Computed values

Q: What does LAK on r2SCAN geometries give for an O atom (bonded to 1 In, 1 Ga and 1 Zn; 2.73 Å from the defect) at an O vacancy holding two H (charge +2; as one H on metal and a hydroxyl; the missing O was bonded to 1 In, 1 Ga and 1 Zn; nearest metals Zn at 1.9 Å, Ga at 2.0 Å, In at 2.5 Å, Ga at 2.7 Å and Ga at 3.1 Å) in InGaZnO₄ (amorphous) (remark: such values missed their lab check; a learned potential made the glass)?
A: The oxygen-17 quadrupolar coupling C_Q is 4.26 MHz.